ScSnF5 (Immm) / r2SCAN meta-GGA / V/N 17.3 A^3/atom
ScZn$_3$AlO$_6$ (R3m, rhombohedral), at 1.5 GPa / GGA-PBEsol / V/N 11.1 A^3/atom
CrTiBr$_5$ (Immm, orthorhombic) / r2SCAN meta-GGA / V/N 30.2 A^3/atom
Nb$_7$Pb (I4/mmm, tetragonal) / MS2 / V/N 18.7 A^3/atom
RbK₄CuAs₂ (R3̄m, no. 166) / HSE06 hybrid DFT / V/N 31.9 A^3/atom
HfPdNiAl (F-43m) / MACE-MPA-0 (machine-learned potential) / V/N 15.4 A^3/atom
Nb2CoAl3 (Cmmm) / GGA-PBEsol / V/N 14.9 A^3/atom
PtCu$_6$In (P-6m2, hexagonal) / MACE-MPA-0 (machine-learned potential) / V/N 13.6 A^3/atom
Zn$_2$TlAlCl$_4$ (Cm, monoclinic) / r2SCAN meta-GGA / V/N 27.4 A^3/atom
Sr2HgSn (P4/mmm), P4/mmm order with 67% unlike pairs / GGA-PBEsol / V/N 31.3 A^3/atom
BaPdGa$_6$ (P4/mmm, tetragonal), +2% biaxial strain in the (001) plane / PET-OMAD-S (machine-learned potential) / V/N 20.3 A^3/atom
Mg2CdZnTe4 (I-42m), -2% biaxial strain in the (001) plane / r2SCAN meta-GGA / V/N 32.2 A^3/atom